rhombohedral IrKF$_{6}$ (space group #166) | SevenNet-0 (machine-learned potential) | E$_{f}$ -1.9 eV per atom
YTaAl (space group P4/nmm) | r2SCAN | E$_{f}$ -0.2 eV per atom
monoclinic SrHOBr (space group #12) | PBEsol | E$_{f}$ -2.1 eV per atom
hexagonal Ir$_{6}$CrMn (space group #187) | HSE06 (remark: doubtful) | E$_{f}$ -0.1 eV per atom
cubic Pb$_{3}$ZnS$_{4}$ (space group #221) | SCAN (remark: doubtful: it includes the strain energy of another functional's geometry) | E$_{f}$ -0.4 eV per atom
orthorhombic Pt$_{3}$Ni$_{2}$Ru (space group #38) | PBEsol | E$_{f}$ 0.0 eV per atom
cubic Cu$_{3}$Mo$_{4}$YO$_{12}$ (space group #204) | PBEsol | E$_{f}$ -1.7 eV per atom
monoclinic Sn$_{2}$NbTe$_{2}$S$_{2}$Se$_{2}$ (space group #8) | r2SCAN (remark: doubtful: it includes the strain energy of another functional's geometry) | E$_{f}$ -0.5 eV per atom